Simulation summary

At the HSE06 level, C on N's site next to interstitial H in h-BN in P63/mmc (at the measured lattice, charge -1, spin 1/2, about C3v symmetry, nucleus: B with 3 N at 1.45 Å, 3.32 Å from the atom with the most spin, mean of 3 alike) (remark: this charge is never the stable one) shows a ¹¹B nuclear quadrupole coupling eQV_zz/h of 3.63 MHz, an electric field gradient asymmetry parameter of 0.07, a Voronoi spin population of the atom of 0.021 electrons, a Ns↑ − Ns↓ in the atom's PAW sphere of 0.001 electrons and a Np↑ − Np↓ in the atom's PAW sphere of 0.012 electrons.